DFT results

With r²SCAN + T-matrix and Boltzmann transport, we obtain for Al on the Ga site in zinc-blende GaSb in F-43m, No. 216 (neutral, defect concentration 1 × 10²⁰ cm⁻³) (remark: this method missed its lab check) a LTC at 300 K with a 20 nm boundary MFP of 4.34 W m⁻¹ K⁻¹, a LTC at 300 K with a 100 nm boundary MFP of 9.98 W m⁻¹ K⁻¹ and a LTC at 300 K with a 1000 nm boundary MFP of 21.0 W m⁻¹ K⁻¹. Calculations on F on P's site in zinc-blende GaP in F-43m (charge +2, F relaxed off the site, no free-carrier scattering, 1e20 defects/cm³) with PBEsol (partly with r²SCAN force constants) + T-matrix and Boltzmann transport (remark: the same calculation in r2SCAN missed its lab check on dopants that give free carriers; the defect's scattering is probably a little low) yield a κ_L (300 K, defect IFC perturbation only) of 26.0 W m⁻¹ K⁻¹. Calculations on Au on the C site in 4H-SiC in P63mc, No. 186 (4H polytype, C(h) site, q = +1, no phonon-carrier scattering, defect concentration 1×10²⁰ cm⁻³, directionally averaged) with HSE06 (partly with r²SCAN force constants) + T-matrix and Boltzmann transport (remark: the same calculation in r2SCAN missed its lab check on dopants that give free carriers; the defect's scattering is probably a little low; from a small supercell, whose images affect the defect strongly) yield a LTC at 300 K with a 20 nm boundary MFP of 22.3 W m⁻¹ K⁻¹, a LTC at 300 K with a 100 nm boundary MFP of 41.5 W m⁻¹ K⁻¹ and a LTC at 300 K with a 1000 nm boundary MFP of 58.6 W m⁻¹ K⁻¹. With r²SCAN + T-matrix and Boltzmann transport, we obtain for Fe on the Al site in wurtzite AlN (1×10^20 uncharged defects per cm³, each with 5 unpaired electrons, mean over directions) (remark: this method missed its lab check; leaves out scattering by the defect's spin or reorientation) a LTC at 300 K with a 20 nm boundary MFP of 30.6 W m⁻¹ K⁻¹, a LTC at 300 K with a 100 nm boundary MFP of 66.9 W m⁻¹ K⁻¹ and a LTC at 300 K with a 1000 nm boundary MFP of 121 W m⁻¹ K⁻¹. Calculations on Sn on the P site in cubic InP in F-43m, No. 216 (defect charge -1, concentration 1e20 cm⁻³, carrier-phonon scattering not included) with HSE06 (partly with r²SCAN force constants) + T-matrix and Boltzmann transport (remark: the same calculation in r2SCAN missed its lab check on dopants that give free carriers; the defect's scattering is probably a little low) yield a κ_L (300 K, defect IFC perturbation only) of 40.1 W m⁻¹ K⁻¹. Calculations on Mg in an interstitial position in beta-Si3N4 (defect charge +2, concentration 1e20 cm⁻³, carrier-phonon scattering not included) with r²SCAN + T-matrix and Boltzmann transport (remark: this method missed its lab check on dopants that give free carriers; the defect's scattering is probably a little low; this method makes the pure crystal's conductivity far too high; rough, as an atom is too loosely held to be harmonic) yield a κ_L (⊥ c, 300 K) of 104 W m⁻¹ K⁻¹ and a lattice thermal conductivity along the c axis at 300 K of 229 W m⁻¹ K⁻¹. With HSE06 (partly with r²SCAN force constants) + T-matrix and Boltzmann transport, we obtain for Ge on the Sb site in cubic AlSb (defect charge -1, concentration 1e20 cm⁻³, carrier-phonon scattering not included) (remark: the same calculation in r2SCAN missed its lab check on dopants that give free carriers) a phonon thermal conductivity at 300 K with the defect's mass mismatch but unchanged force constants of 45.4 W m⁻¹ K⁻¹. With PBEsol (partly with r²SCAN force constants) + T-matrix and Boltzmann transport, we obtain for V on Si's site in zinc-blende GeSi in F-43m (ordered model, charge -1, 2 unpaired electrons, no free-carrier scattering, 1e20 defects/cm³) (remark: the same calculation in r2SCAN missed its lab check on dopants that give free carriers; leaves out scattering by the defect's spin or reorientation; from a small supercell, whose images affect the defect strongly; the real, disordered material conducts heat much less well) a LTC at 300 K with a 20 nm boundary MFP of 6.86 W m⁻¹ K⁻¹, a LTC at 300 K with a 100 nm boundary MFP of 13.4 W m⁻¹ K⁻¹ and a LTC at 300 K with a 1000 nm boundary MFP of 23.8 W m⁻¹ K⁻¹.